{"formula": "aqueous conversion of [Fe(C7H5O2)(H2O)5]²⁺ (octahedral, sextet, ligand bound by 1 carboxyl O) to [Fe(C7H5O2)(H2O)4]²⁺ (octahedral, sextet, ligand bound by 2 carboxyl O)", "case": "balanced by liquid water; ligand, in any protonation state: benzoate", "xc": "r²SCAN-D4/SMD//B3LYP-D4 with no outer waters", "remark": "not checked against measurements", "standard Gibbs energy change (ΔG°, 25 °C) [kJ/mol]": 13.3}
{"formula": "clean Si(100)-p(2×2) (buckled dimers) + 13.5 F/nm²", "case": "one impact of a neutral 25 eV Xe atom, incidence: normal, impact parameters: 0.72 Å (F, 1.0 Å above origin) and 1.81 Å (Si, 0.2 Å below origin), slab temperature: 0 K, depth origin: topmost host atom, positive downward", "xc": "r²SCAN molecular dynamics", "remark": "the total energy wasn't well conserved; one trajectory, not a mean", "E_kin of the projectile at 1.3 fs [eV]": 25.01, "E_kin of the projectile at 11.6 fs [eV]": 24.92, "E_kin of the projectile at 22.4 fs [eV]": 24.00, "E_kin of the projectile at 33.6 fs [eV]": 19.55, "E_kin of the projectile at 38.6 fs [eV]": 16.60, "E_kin of the projectile at 47.7 fs [eV]": 12.21}
{"formula": "monoclinic ZrO2", "sg": "P21/c", "case": "Ge on Zr's site next to Si on Zr's site, charge +1, C1 symmetry, local vibrational mode: the 2nd highest of 3, mainly a stretch of O-Si", "xc": "RPBE at r²SCAN's lattice", "remark": "its lab check passed, but had no case like this", "harmonic vibrational wavenumber [cm⁻¹]": 855}
{"formula": "a single Fe adatom at an A step (with a square microfacet) of Pt(111)", "xc": "PBEsol", "remark": "the same calculation in r2SCAN+rVV10 missed its lab check on barriers", "terrace hopping barrier, upper terrace [eV]": 0.218, "energy barrier for hops parallel to the step, at its lower edge [eV]": 0.862, "step-down diffusion barrier via the hopping mechanism, relative to the upper-edge site [eV]": 0.568, "Ehrlich–Schwoebel barrier for hopping (step-descent saddle energy minus terrace saddle energy) [eV]": 0.242, "step-descent barrier by exchange, from the upper step edge [eV]": 0.374, "Ehrlich–Schwoebel barrier for exchange (step-descent saddle energy minus terrace saddle energy) [eV]": 0.048}
{"formula": "ZnO (space group P63mc) with 1.39% Sc occupancy of the Zn sites (5.9×10²⁰ Sc atoms per cm³)", "case": "periodic neutral impurities, r2SCAN lattice of the undoped host, spin-orbit coupling neglected", "xc": "r²SCAN", "remark": "the same calculation in HSE06 missed its lab check", "Drude effective mass in the c direction of the dopant-free host with the same number of electrons in rigid bands [m₀]": 0.385, "free-carrier optical mass for light polarized perpendicular to c (rigid-band host, equal electron concentration) [m₀]": 0.401}
{"formula": "Si-site vacancy close to the SiO2/4H-SiC interface, model 4 with SiO2 on both polar faces", "case": "SiO2 on carbon-face (000-1) 4H-SiC, site in the SiC 1.3 Å away from interface 2, with 4 nearest-neighbour C", "xc": "HSE06", "remark": "one site in one model; the defect moves or rebonds away from this site; includes a wider rearrangement of the stack; not converged with the cell's size; this method missed its lab check; includes rebonding", "offset ΔQ of the potential energy minima in the configuration coordinate diagram, +1/-1 [amu^½ Å]": 9.5}
{"formula": "amorphous In-Ga oxide (In:Ga = 1:1)", "case": "In atom (neighbours O at 2.04, 2.09, 2.13, 2.14 and 2.18 Å; nearest metal Ga at 2.94 Å; 4.82 Å from the defect) at an O vacancy holding one H (charge 0; as H on metal; the missing O was bonded to 2 In and 1 Ga; nearest metals Ga at 2.0 Å, In at 2.0 Å, In at 2.1 Å, In at 3.7 Å and Ga at 3.7 Å)", "xc": "r²SCAN", "remark": "not checked against measurements; a learned potential made the glass; it may ionize in a larger cell; this method's Ga and In couplings were 30 to 70% too small in two measured radicals; the isotropic part lacks core polarization; this form is never the stable one in HSE06", "A_iso(¹¹⁵In) [MHz]": 117, "principal value of A(¹¹⁵In) with the smallest magnitude [MHz]": 116, "principal ¹¹⁵In hyperfine coupling constant of intermediate magnitude [MHz]": 116, "largest-magnitude principal value of the ¹¹⁵In hyperfine tensor [MHz]": 119}
{"formula": "cubic Sc2O3", "sg": "Ia-3", "case": "N on O's site next to a vacancy of Sc, charge +2, on the Sc site with 6 O at 2.08 to 2.16 Å, atom: O with 1 N at 1.27 Å and 3 Sc at 2.33 to 2.53 Å, 1.3 Å from the defect", "xc": "r²SCAN ΔSCF", "remark": "such values missed their lab check; less sure, as charge may have moved towards the hole", "O 1s BE shift vs. pristine crystal [eV]": 4.26, "final-state contribution to the O 1s core-level shift relative to the perfect crystal [eV]": 0.08}
{"formula": "reaction HfCp2Cl2* → Hf(cyclo[CCHCHCHCH])CpCl2* + H* on Hf/N-terminated HfN(100)", "xc": "RPBE//rev-vdW-DF2", "remark": "this method puts whole depositions too far uphill", "ΔE_rxn (species adsorbed separately) [eV]": -0.55}
{"formula": "amorphous indium gallium zinc oxide with an atomic ratio of In:Ga:Zn = 1:2:1", "case": "Ga atom (bonded to 4 O at 1.81 to 1.85 Å), quenched sample no. 7, free of defects", "xc": "LAK on r²SCAN geometries", "remark": "such values missed their lab check; a learned potential made the glass", "⁷¹Ga quadrupole coupling C_Q (eQV_zz/h) [MHz]": -18.2}
{"formula": "one tantalum atom incorporated substitutionally on the silicon sublattice of tetragonal MoSi2 at 2.3 Å below the Mo/Si-terminated (110) surface", "xc": "rev-vdW-DF2", "height h of Ta above the top atoms of the bare surface [Å]": -2.10, "Ta displacement from the ideal lattice site [Å]": 0.17, "nearest-neighbor Ta–Mo distance [Å]": 2.54, "nearest-neighbor Ta–Si distance [Å]": 2.65, "net Bader charge of Ta [e]": 0.86, "maximum displacement of the host atoms [Å]": 0.28}
{"formula": "Rh(CH2CHCH2)3* → Rh(CH2CHCH2)2(CH2CHCH)* + H* on Rh(211) precovered with 7.9 O/nm²", "case": "surface cell area 1.78 nm²", "xc": "harmonic transition-state theory on RPBE//rev-vdW-DF2", "remark": "may be too fast, as any rise to the separated fragments isn't counted; the reactant is unbound in this method, so this means little", "log10 kf(200 °C) in s⁻¹": 9.0, "log10 kf(300 °C) in s⁻¹": 9.6, "log10 kf(400 °C) in s⁻¹": 10.1}
{"formula": "Al(C2H5)3(ads) → Al(C2H5)2(ads) + C2H5(ads) on mixed-terminated (Al/Co) CoAl(110)", "xc": "harmonic transition-state theory on RPBE//rev-vdW-DF2", "remark": "no saddle, as the path falls straight to the products", "log10 kf(200 °C) in s⁻¹": 10.0, "log10 kf(300 °C) in s⁻¹": 10.4, "log10 kf(400 °C) in s⁻¹": 10.7, "lg(k_rev/s⁻¹) at 300 °C, site-normalised, unit coverages": 6.5, "log10 of the reaction probability per incident gas molecule at 300 °C": -6.3}
{"formula": "cubic SrTiO3 (Pm-3m) doped with W on 12.5% of the Ti sites (2.1×10²¹ cm⁻³)", "case": "neutral dopants in a periodic supercell, undoped r2SCAN lattice parameters", "xc": "r²SCAN", "remark": "not checked against measurements", "direction-averaged linear strain of the lattice at zero stress [%]": 0.320, "(Δa/a)/N_dopant [Å³]": 1.53, "calculated shift in band-gap energy when only the dopants' lattice strain is included [eV]": -0.022}
{"formula": "HZO", "sg": "Pc", "case": "Sb_Hf, spin-polarized, total moment 0 μB at charge state +1 and 1 μB at charge state 0", "xc": "HISS", "remark": "one charge is never the lowest (negative U); this method missed its lab check", "charge-state transition level (+1/0) referenced to the VBM [eV]": 4.37, "charge-state transition level (+1/0) under the CBM [eV]": 2.12}
{"formula": "SiH2I2(ads) → SiH2I(ads) + I(ads) on CoSi2(111) (Si termination, Cl precoverage 9.0 nm⁻²)", "case": "surface cell area 1.12 nm²", "xc": "harmonic transition-state theory on RPBE//rev-vdW-DF2", "remark": "the surface itself rearranges; the layer rearranges into a higher form than its reference, and a lower one may exist; may include a further rebuilding of the surface; only an estimate, as no saddle converged", "lg(k_rev/s⁻¹) at 300 °C, site-normalised, unit coverages": 13.1}
{"formula": "Si3N4/GaN(1-100) interface with a nearby nitrogen vacancy", "case": "6.3 Å from interface 2 on the GaN side, site with 4 Ga neighbors", "xc": "r²SCAN", "remark": "one site in one model; shallow levels aren't counted", "preferred charge state in the p-type limit (Fermi level at the GaN VBM) [e]": 1, "stable charge state for the Fermi level at the GaN conduction band minimum [e]": 0.00}
{"formula": "Ta", "sg": "Im-3m", "case": "Cr migration by the interstitial mechanism", "xc": "r²SCAN", "remark": "not checked against measurements; activation energies built on it missed their lab check", "barrier to long-range 3D migration [eV]": 0.33}
{"formula": "Ti2AlN", "sg": "P6_3/mmc", "case": "migration of the Fe interstitial", "xc": "RPBE on r²SCAN geometries", "Fe magnetic moment at the saddle point [μ_B]": 1.64}
{"formula": "single Mg adatom on the Ru(10-10) surface", "xc": "PBEsol", "distance to the closest Ru atom at the transition state for the easiest surface hop [Å]": 2.50, "vertical distance above the clean surface's outermost atom at the saddle of the minimum-barrier hop [Å]": 1.73, "Bader charge at the saddle point of the lowest-barrier hop [e]": 1.20, "absolute Hirshfeld spin moment of the adatom at the saddle point of the easiest hop [μ_B]": 0.00}
{"formula": "one Br atom on free-standing graphene with a four-atom hole (one C and its three neighbours)", "xc": "HSE06-D3(BJ) on r²SCAN+rVV10 geometries", "remark": "r2SCAN+rVV10 missed the one such barrier measured; bonds of the sheet break open; partly strain, at r2SCAN+rVV10's lattice constant", "Ea for sheet penetration from the landing site [eV]": 0.71, "E(TS) − E(sheet) − E(free atom) for passage through the sheet [eV]": -0.61, "ETS for penetration relative to ½ Br2 [eV]": 0.54, "relative energy of the penetration transition state, pristine-sheet adatom reference [eV]": -0.03}
{"formula": "the reaction Al(Me-amd)I2* → AlI2* + Me-amd* on Al/Cu-terminated θ-CuAl2(101)", "case": "Me-amd: N,N'-dimethylacetamidinate", "xc": "rev-vdW-DF2", "remark": "this method puts whole depositions too far uphill", "ΔE_rxn (species adsorbed separately) [eV]": 0.38}
{"formula": "non-crystalline Ga-Zn oxide of metal composition Ga:Zn = 1:2", "case": "O atom (bonded to 2 Ga and 1 Zn; 3.27 Å from the defect) at interstitial H (charge -1; as a hydroxyl; nearest metals Ga at 2.4 Å, Ga at 2.5 Å, Zn at 2.8 Å, Ga at 2.8 Å and Zn at 3.3 Å)", "xc": "r²SCAN", "remark": "not checked against measurements; a learned potential made the glass; it may ionize in a larger cell; metals trap two of the electrons, and in HSE06 such forms are almost never as stable as charge +1; includes a lasting rearrangement of the glass; without the cell's charged background, about 0.2 eV higher per unit of positive charge; with the core hole its sign may differ", "O 1s XPS binding energy shift (initial-state approximation) referenced to the mean of all O sites in the defect-free film [eV]": 0.01, "change in the atom's initial-state O 1s binding energy on introducing the defect [eV]": 0.06}
{"formula": "a regular Zr-O bond near the interface of monoclinic ZrO2(001) on amorphous SiO2", "case": "0.3 Å into the monoclinic ZrO2 from interface 1, total charge 0, reaction: Zr-O + H2 → Zr-H + H-O", "xc": "r²SCAN+rVV10 + transition-state theory with a kT/h prefactor", "remark": "one path at one site in one model; not checked against measurements", "log₁₀ of the forward reaction rate (s⁻¹) including zero-point energy at 125 °C": -8.8, "log₁₀ of the forward reaction rate (s⁻¹) including zero-point energy at 400 °C": 0.3, "base-10 logarithm of the reverse rate constant (s⁻¹) including zero-point energy at 125 °C": 8.1, "base-10 logarithm of the reverse rate constant (s⁻¹) including zero-point energy at 400 °C": 10.3}